Computed values

[HSE06] interstitial-type H defect near the boundary of non-crystalline Al₂O₃ on non-crystalline InGaZnO₄, 4.5 Å into the amorphous InGaZnO4 from interface 1, bonded to 1 O at charge +1, bonded to 1 Ga at charge -1 (remark: one site in one model; one charge is only metastable; the glass itself may hold the carrier; its depth differs with its charge; this method missed its lab check): transition level above valence band of amorphous InGaZnO4 (+1/-1) = 3.22 eV, transition level below conduction band of amorphous InGaZnO4 (+1/-1) = -0.59 eV, transition level above valence band of amorphous Al2O3 (+1/-1) = 2.78 eV, transition level below conduction band of amorphous Al2O3 (+1/-1) = 2.66 eV
[r²SCAN] near-interfacial V_O in an amorphous HfO₂/InGaZnO₄ bilayer, both layers amorphous, 2.7 Å into the amorphous InGaZnO4 from interface 1, at a site bonded to 1 Ga + 1 In + 1 Zn (remark: one site in one model; one charge is only metastable; the glass itself may hold the carrier; the same calculation in HSE06 missed its lab check): transition level above valence band of amorphous InGaZnO4 (+1/0) = 1.59 eV
[TASK] an O vacancy with added S near the interface of amorphous SiO2 on amorphous InGaZnO4 (model 2), 2.3 Å into the amorphous InGaZnO4 from interface 1 (remark: one site in one model; a metastable level in HSE06; the glass itself may hold the carrier; includes a wider rearrangement of the stack; the same calculation in HSE06 missed its lab check): transition level above valence band of amorphous InGaZnO4 (+2/+1) = 1.90 eV